Calculated properties

According to r2SCAN meta-GGA, S replacing Ti at the (101) twin boundary of C54-type TiSi2 (1.24 solute atoms per nm², with a the shortest axis and c the longest) (remark: not checked against measurements) has a segregation energy from the same sort of site in bulk TiSi2 (negative if bound) (most stable site) of -0.40 eV.
According to r2SCAN ΔSCF, N on Se's site next to a vacancy of Se in 2H-WSe2 (P63/mmc) (2H polytype, at the measured lattice, charge +1, atom: W with 1 N at 1.95 Å and 4 Se at 2.50 to 2.51 Å, 1.9 Å from the defect) (remark: such values missed their lab check, which had only other elements) has an initial-state part of the W 4f shift (relative to the perfect crystal) of 0.73 eV.
At the harmonic transition-state theory on RPBE//rev-vdW-DF2 level, the reaction Rh(acac)(CO)2* → Rh(acac)(CO)* + CO* on Rh(111) precovered with 5.1 O per nm² (1.57 nm² cell, acac: acetylacetonate) (remark: may be too fast, as any rise to the separated fragments isn't counted; the reactant is unbound in this method, so this means little) shows a log10 of the forward rate constant in s⁻¹ (200 °C) of 8.2, a log10 of the forward rate constant in s⁻¹ (300 °C) of 9.1 and a log10 of the forward rate constant in s⁻¹ (400 °C) of 9.7.
According to r2SCAN+rVV10, the reaction NH3(g) + CH3* → NH2* + CH4(g) (exchange with a surface group; the molecule's H atom bonds to the surface group's C atom, and the rest of the molecule stays on the surface) at a surface Ga atom on otherwise hydrogen-covered Al0.25Ga0.75N(0001) surface (θ_H = 0.75 ML, neighbouring Ga site occupied by H, cell area 1.04 nm²) (remark: not checked against measurements; includes a rearrangement after desorption; one random arrangement of the alloy) has a desorption energy of the gaseous product of -0.08 eV.
At the r2SCAN meta-GGA level, substitutional Cl at the O site in amorphous InGaZnO4 (charge +1, as a chloride ion, with Cl bonded to Ga at 2.24 Å, Zn at 2.35 Å) (remark: a learned potential made the glass) shows a highest harmonic wavenumber of the defect's atoms, with the host held of 296 cm-1 and a Bader charge of that Cl of -0.60 e.
At the r2SCAN + T-matrix and Boltzmann transport level, an In atom occupying a Hf lattice site in m-hafnium oxide (charge state -1, free-carrier scattering neglected, defect concentration 1 × 10²⁰ cm⁻³, T = 300 K, RTA) (remark: this method missed its lab check on dopants that give free carriers; the defect's scattering is probably a little low; the host's anharmonic force constants fit less well than usual) shows a phonon frequency (below which 50% of the heat is carried) of 2.3 THz and a phonon mean free path (below which 50% of the heat is carried) of 40 nm.
At the HSE06 on r2SCAN+rVV10 geometries level, Ti-for-Al substitution at the (10-10) 180° domain wall of wurtzite-structure AlN (IDB*-type inversion domain wall (zigzag), defect in the +1 charge state, areal defect density 1/93 Å⁻²) (remark: not checked against measurements; uncorrected for its images' field, which can attract the wall) shows a binding energy to the wall (positive if they attract) of 0.070 eV and a size of its energy difference between the two domains of 0.000 eV.
At the r2SCAN+rVV10 level, the etch step (*Si)2Ge(OH)2 + H2O(g) + H2O(g) → (*Si)Ge(OH)3 + *SiH + H2O(g) (H2O breaking the Ge-Si back bond, with a second H2O as the proton's relay; once the site has reacted with 1 H2O) on H/Si0.5Ge0.5(100)-(2×1) at a coverage of one H on each dimer atom (at the germanium atom that originally has 1.79 and 1.81 Å Ge-O bonds and 2.40 and 2.41 Å Ge-Si bonds, losing the 2.40 Å bond, 1.22 nm² per cell) (remark: one random arrangement of the alloy) shows a zero-point correction to the activation barrier (from the adsorbed state) of -0.15 eV, a zero-point correction to the transition-state energy (relative to the separated reactants) of 0.07 eV, a zero-point correction to the co-adsorption energy of both molecules before reaction of 0.22 eV and a zero-point correction to the reaction energy (from the separated reactants to the separated products) of 0.01 eV.
At the DFT (PBEsol) level, copper cluster (n = 5) on a monolayer MoSe2 support (unreacted with the surface) (remark: the same calculation in r2SCAN+rVV10 missed its lab check) shows an energy of the heaped or upright form less the flat-lying form of 0.06 eV.
At the transition-state theory on rev-vdW-DF2//r2SCAN+rVV10 level, tricarbonyl(trimethylenemethane)ruthenium adsorbed on a full inhibitor layer of butylphosphonic acid (bound by BuPO3H2 + OH* → PC4H10O3* + H2O; 3.4 per nm²), less one molecule per cell, on amorphous SiO2 with 4.1 OH per nm² (1.45 nm² cell, gas at 10 Pa) (remark: not checked against measurements; one patch of a glass that a learned potential made; the slab has a lower form; with estimated vibrations) shows a log10 of the equilibrium fractional coverage by the intact molecule, ignoring reactions (250 °C) of -8.7.
According to LAK on r2SCAN geometries, an In atom (bonded to 7 O at 2.19 to 2.37 Å) in amorphous In-Ga-O with In:Ga = 1:1 (pristine, quenched model 4) (remark: such values missed their lab check, which had only other elements; a learned potential made the glass) has a quadrupole coupling C_Q of ¹¹⁵In of 107 MHz.
According to r2SCAN meta-GGA, polar orthorhombic (Pca21) HfO2 with La on 6.25% of the cation sites and Ta on 6.25% of the cation sites ((001) film at -2% biaxial strain, one quasi-random Hf28La2Ta2O64 cell, single domain, axis 1 the long one and 3 along the polarization as counted from fluorite) (remark: not checked against measurements) has a piezoelectric constant e33 of -0.79 C/m², a piezoelectric constant e31 of -1.17 C/m², a piezoelectric constant e32 of -1.32 C/m², a piezoelectric constant e15 of -0.06 C/m² and a piezoelectric constant e24 of 0.85 C/m².